Computed values

At the DFT-r2SCAN level, SnPbCl4 [#2] shows an enthalpy of formation of -1.26 eV per atom.
According to rSCAN, MgAl [#221] has a density of states N(E) averaged over approximately E_F ± 0.2 eV of 0.337 states/eV per atom and a Fermi velocity averaged over the Fermi surface of 13.49 10⁵ m/s.
According to DFT-PBEsol, Y3InN [#221] ((001) plane strained biaxially by +0.75%) has a minimum optical phonon frequency ω_min at the Γ point (imaginary modes negative) of 110.8 cm-1, a ρ_ph(300 K) in the ab plane of 23.34 μΩ·cm, a phonon-limited resistivity along the c axis at 300 K of 23.49 μΩ·cm, a dimensionless electron–phonon coupling λ_el-ph of 0.199 and an average distance an electron travels between collisions at 300 K of 10.46 nm.
According to HSE12+SOC, MgLa2GeO6 [#148] (+1% strain applied along the [11-20] axis) (remark: doubtful: the cells may differ in a second way, such as a distortion that only some of them made, so their differences needn't come from the stated change) has a theoretical E_g^dir of 6.054 eV and a strain energy of 0.715 meV per atom.
At the DFT (LDA) level, Cs2KRhH6 [#225] (remark: without LO-TO splitting) shows a highest phonon wavenumber at q = 0 (without LO–TO splitting) of 1891 cm-1.
According to HSEsol, CaAs2 [P21/m] has a volume per atom of 22.3 A^3/atom.
According to DFT-r2SCAN, K3TaSe3S [#8] has a minimum optical phonon frequency ω_min at the Γ point (imaginary modes negative) of 46.55 cm-1.
At the BEEF-vdW level, Cu2CdSiS2Te2 [#5] shows an enthalpy of formation of -0.33 eV per atom.
At the DFT (LDA) level, niobium hemicarbide (Nb2C) [#164] shows a volume per atom of 13.6 A^3/atom.
According to DFT-r2SCAN, Cu4Co4Pt2MnNi [#139] has a volume per atom of 12.3 A^3/atom.
According to PET-OMAD-S (machine-learned potential), Al7P3As4 [R3m] has an enthalpy of formation of -0.48 eV per atom.
According to SevenNet-0 (machine-learned potential), Re2GaC [#160] (remark: doubtful: it relaxed to a cell whose proportions differ from the given one's by over 8%; without LO-TO splitting) has a highest phonon wavenumber at q = 0 (without LO–TO splitting) of 679 cm-1.
According to PET-OMat-S (machine-learned potential), SrAuIn2Ge [I4mm] (remark: without LO-TO splitting) has a highest phonon wavenumber at q = 0 (without LO–TO splitting) of 184 cm-1.
Experimentally, SnO2 (P42/mnm) has a = 4.74 Å and a density of 6.99 g/cm³. According to DFT-HSE06, cassiterite (tin(IV) oxide) has a cell length a of 4.755 Å, a length of lattice vector c of 3.188 Å, a theoretical density of 6.942 g/cc, an average nearest-neighbor distance of 2.059 Å and a mean nearest-neighbour (NN) distance of tin for a coordination number of 6 of 2.059 Å.
At the DFT-r2SCAN level, CsKAs2O4 [#5] (using the CsKSb2O4 cell parameters) (remark: without LO-TO splitting) shows a highest phonon wavenumber at q = 0 (without LO–TO splitting) of 710 cm-1.
According to MACE-MPA-0 (machine-learned potential), TaNbCo4Al6 [#139] has a volume per atom of 13.2 A^3/atom.